Simulation summary

Ni9ScTi2 (P4/mmm) was studied in r²SCAN, where its absorption cross section per unit volume of a small sphere in water from 400 to 700 nm equals 7.9 μm²/μm³ and its absorption cross section per unit volume of a small sphere in water from 700 to 1350 nm equals 1.8 μm²/μm³.

Sc2FeGeC (P4/mmm) was studied in r²SCAN, where its absorption cross section per unit volume of a small sphere in water from 400 to 700 nm equals 14 μm²/μm³ and its absorption cross section per unit volume of a small sphere in water from 700 to 1350 nm equals 6.5 μm²/μm³.

Br6CoK2 (R-3m) was studied in r2SCAN+U+rVV10, where its absorption cross section per unit volume of a small sphere in water from 400 to 700 nm equals 9.4 μm²/μm³ and its absorption cross section per unit volume of a small sphere in water from 700 to 1350 nm equals 23 μm²/μm³.

InPd5Zn2 (Pbam) was studied in r²SCAN, where its absorption cross section per unit volume of a small sphere in water from 400 to 700 nm equals 20 μm²/μm³ and its absorption cross section per unit volume of a small sphere in water from 700 to 1350 nm equals 3.4 μm²/μm³.

Within r²SCAN, O6OsPb2 (P21/c) is found to have an absorption cross section per unit volume of a small sphere in water from 400 to 700 nm of 23 μm²/μm³ and an absorption cross section per unit volume of a small sphere in water from 700 to 1350 nm of 8.2 μm²/μm³.

CRuSc2Zn (P4/mmm) was studied in r²SCAN, where its absorption cross section per unit volume of a small sphere in water from 400 to 700 nm equals 16 μm²/μm³ and its absorption cross section per unit volume of a small sphere in water from 700 to 1350 nm equals 4.6 μm²/μm³.

Within r²SCAN, CuGa4Pd2Sr (R-3m) is found to have an absorption cross section per unit volume of a small sphere in water from 400 to 700 nm of 26 μm²/μm³ and an absorption cross section per unit volume of a small sphere in water from 700 to 1350 nm of 4.2 μm²/μm³.

FeIrMn6 (P4/mmm) was studied in r²SCAN, where its absorption cross section per unit volume of a small sphere in water from 400 to 700 nm equals 11 μm²/μm³ and its absorption cross section per unit volume of a small sphere in water from 700 to 1350 nm equals 3.2 μm²/μm³.

Within r²SCAN, GaGe3La2Rh4 (P-4m2) is found to have an absorption cross section per unit volume of a small sphere in water from 400 to 700 nm of 19 μm²/μm³ and an absorption cross section per unit volume of a small sphere in water from 700 to 1350 nm of 6.3 μm²/μm³.

BaCa2MgPd (P4/mmm) was studied in r²SCAN, where its absorption cross section per unit volume of a small sphere in water from 400 to 700 nm equals 38 μm²/μm³ and its absorption cross section per unit volume of a small sphere in water from 700 to 1350 nm equals 7.7 μm²/μm³.

Al3Ga2NiY3 (P-62m) was studied in r²SCAN, where its absorption cross section per unit volume of a small sphere in water from 400 to 700 nm equals 14 μm²/μm³ and its absorption cross section per unit volume of a small sphere in water from 700 to 1350 nm equals 4.4 μm²/μm³.

Within r²SCAN, Ag2AuSr3 (Cmmm) is found to have an absorption cross section per unit volume of a small sphere in water from 400 to 700 nm of 33 μm²/μm³ and an absorption cross section per unit volume of a small sphere in water from 700 to 1350 nm of 15 μm²/μm³.